DFT results

We ran r²SCAN with semicore states on an O atom (bonded to 2 In and 1 Zn at 1.90 to 2.12 Å) in amorphous InGaZnO4 of low density (5.24 g/cm³) (defect-free, quenched sample 2) (remark: such values missed their lab check; a learned potential made the glass) and found that its nuclear quadrupole coupling constant C_Q of ¹⁷O is 4.07 MHz.